Simulation summary

When LaRu2FeO6 (space group R3, No. 146) is calculated with PBEsol, the crystallographic density Dx is 7.245 g/cm3, the mean NN distance is 2.034 Å, the cell length a is 5.363 Å, the lattice parameter c is 13.61 Å and the average of the 6 shortest interatomic distances from the Ru site is 2.019 Å.
We ran PBE on AuCuMn2As2 (space group P-4m2, No. 115) and found that its theoretical band gap is 0.00 eV.
We ran LDA on In2PAs (space group P3m1, No. 156) and found that its C44 is 24.57 GPa, its Poisson's ratio νH in the Hill approximation is 0.298, its HV (empirical estimate) is 4.554 GPa, its longitudinal wave velocity of the polycrystalline aggregate is 4.432 km/s, its polycrystalline shear wave velocity is 2.377 km/s and its θD^el is 266.4 K.
We ran GFN1-xTB (tight binding) on Ge3Si5 (space group P3m1, No. 156) (under biaxial strain of -0.5% in the (0001) plane) and found that its lowest optical-branch frequency at the BZ center (negative for an imaginary mode) is 53.60 cm-1.
We ran revTPSS on PdNi (space group R-3m, No. 166) and found that its net spin moment is 0.51 μB per atom.
When BaSrTi2O6 (space group P4/mmm, No. 123) is calculated with PBEsol (remark: without LO-TO splitting), the highest Γ-point phonon frequency is 753 cm-1.
When a nanosheet of AlBP2 is calculated with HSE06@PBE, the conduction band minimum below the vacuum level is 3.29 eV.
We ran r2SCAN on Sn2HfGeAs4 (space group Cm, No. 8) and found that its mean atomic volume is 29.1 A^3/atom.
When GaAlP2 (space group Cm, No. 8) is calculated with PBEsol, the mean atomic volume is 20.3 A^3/atom.
When BaTe2 (space group I4/mcm) (-1% biaxial strain in the (001) plane) is calculated with PBE, the theoretical band gap is 0.28 eV.
When La2Co3Cu3 (space group Pmmm, No. 47) (under biaxial strain of +2.4% in the (001) plane) is calculated with LDA (remark: doubtful), the density of states N(E) averaged over approximately EF ± 0.2 eV is 0.685 states/eV per atom and the average of the two in-plane principal stresses (tension taken as positive) is 3.083 GPa.
We ran r2SCAN on Nb3V2CN4 (space group Amm2, No. 38) (under biaxial strain of +4.5% in the (010) plane) and found that its mean atomic volume is 10.8 A^3/atom.